First-principles data

| formula | case | theory | remark | result |
|---|---|---|---|---|
| fluorinated (-111) surface of monoclinic HfO2 with 18.3 F atoms per nm² | C atom (bonded to O and 2 C) of intact adsorbed acetone, surface concentration Γ = 0.76 nm⁻² | HSE06 ΔSCF on r2SCAN+rVV10 geometries | not checked against measurements; the surface is metastable, as it has a lower form; a bond of the surface opens; less sure, as electrons probably drifted into a level that the hole pulls down | core-level C 1s binding-energy shift (relative to C bonded to O and 2 C in gaseous acetone) 1.54 eV |
| amorphous Si3N4 with NH2 and NH surface densities of 4.3 and 4.3 nm⁻², respectively | C atom (in a molecule with no bond to the surface; bonded to 3 C and Ru; one of 2 alike) of intact adsorbed Ru(EtCp)2, surface concentration Γ = 0.86 nm⁻² | HSE06 ΔSCF on r2SCAN+rVV10 geometries | not checked against measurements; one small patch, and a learned potential made the glass; the surface is metastable, as it has a lower form | core-level C 1s binding-energy shift (relative to C bonded to 3 C and Ru in gaseous Ru(EtCp)2) -0.97 eV |
| clean wurtzite ZnO(10-10) | C atom (in CH3O; bonded to 3 H and O) of the adsorbed product of the step MeOH → OMe* + H* (MeOH dissociates at a bond to H), surface concentration Γ = 0.75 nm⁻² | HSE06 ΔSCF on r2SCAN+rVV10 geometries | not checked against measurements; the product may have lower forms | C 1s XPS chemical shift from C bound to 3 H and one O in gaseous methanol -1.61 eV |
| pristine TiN(100) | C atom (bonded to H and 2 C; one of 3 alike) of intact adsorbed (benzene)(1,3-cyclohexadiene)ruthenium, surface concentration Γ = 0.86 nm⁻² | r2SCAN ΔSCF on r2SCAN+rVV10 geometries | not checked against measurements; partly dissociated, with a bond stretched by over 18% | core-level C 1s binding-energy shift (relative to C bonded to H, 2 C and Ru in gaseous Ru(C6H6)(chd), a mean over 6 such atoms, after adding the adsorbate-free surface's work function) -3.32 eV; initial-state part of the C 1s shift (relative to C bonded to H, 2 C and Ru in gaseous Ru(C6H6)(chd), a mean over 6 such atoms, after adding the adsorbate-free surface's work function) -0.63 eV; final-state (screening) part of the C 1s shift (relative to C bonded to H, 2 C and Ru in gaseous Ru(C6H6)(chd), a mean over 6 such atoms, after adding the adsorbate-free surface's work function) -2.69 eV |
| W(110) (clean surface) | C atom (in C2H6Ga; bonded to 3 H and Ga) of the adsorbed product of the step GaMe3 → GaMe2* + Me*, surface concentration Γ = 0.88 nm⁻² | RPBE ΔSCF on r2SCAN+rVV10 geometries | not checked against measurements; the product may have lower forms | chemical shift ΔE_b of the C 1s core level, vacuum-referenced by adding the adsorbate-free surface's work function, relative to C bound to 3 H and Ga in an isolated Ga(CH3)3 molecule -1.36 eV |
| hydroxylated cubic bixbyite In2O3(111) (3.4 bridging OH/nm²) | C atom (in C2H6InO3; bonded to 2 H, O and In) of the adsorbed product of the step O-InMe2* + O3 → O-InMe(CH2-OOOH)* (earlier: InMe3 binds at O-H and loses Me as CH4), surface concentration Γ = 0.56 nm⁻² | r2SCAN ΔSCF on r2SCAN+rVV10 geometries | not checked against measurements; the product may have lower forms | C 1s core-level shift relative to C bonded to 3 H and In in gas-phase InMe3 0.49 eV; C 1s ΔE_i, initial-state part, relative to C bonded to 3 H and In in gaseous TMIn 1.70 eV; screening part of the carbon 1s chemical shift, ref. C bound to 3 H and In in gaseous TMIn -1.21 eV |
| pristine (110) facet of rutile-type TiO2 | C atom (in C2H6Al; bonded to 3 H and Al; C-Al 1.98 Å) of the adsorbed product of the step AlMe3 → AlMe2* + Me*, surface concentration Γ = 0.87 nm⁻² | r2SCAN ΔSCF on r2SCAN+rVV10 geometries | not checked against measurements; the product may have lower forms | C 1s binding energy shift relative to C bonded to 3 H and Al in gas-phase trimethylaluminum -0.74 eV; initial-state shift ΔE_init(C 1s) relative to C bonded to 3 H and Al in a free AlMe3 molecule 0.65 eV; screening (final-state) component of the C 1s XPS shift relative to C bonded to 3 H and Al in free Al(CH3)3 molecules -1.39 eV |
| bare Ge(100) in the p(2×2) buckled-dimer reconstruction | C atom (in C2H6N; bonded to 3 H and N; one of 2 alike) of the adsorbed product of the step Hf(NMe2)3* → Hf(NMe2)2* + NMe2* (earlier: Hf(NMe2)4 dissociates at its bond to NMe2), surface concentration Γ = 0.78 nm⁻² | r2SCAN ΔSCF on r2SCAN+rVV10 geometries | not checked against measurements; the product may have lower forms | carbon 1s core-electron binding-energy shift relative to C bonded to 3 H and N in gaseous Hf(NMe2)4, averaged over 8 such atoms -0.77 eV; initial-state effect on the C 1s CLBE shift, referenced to C bonded to 3 H and N in Hf(NMe2)4 vapor, mean over 8 such atoms 0.91 eV; ΔBE_final(C 1s) vs. gas-phase TDMAHf, C with 3 H and N neighbours, mean over 8 such atoms -1.68 eV |